intermetallic AgCu5 (110) [P4/mmm], d_slab = 5.6 Å by DFT-PBEsol -> work function 4.73 eV
intermetallic Ir3Zn (100) [I4/mmm], d_slab = 5.7 Å by vdW-DF -> work function 5.07 eV
intermetallic Hf2Al (100) [I4/mcm], d_slab = 16.9 Å by MS-PBEl -> work function 3.20 eV
intermetallic Mo2RuNi (100) [I4/mmm], d_slab = 3.8 Å by DFT-PBEsol -> work function 4.45 eV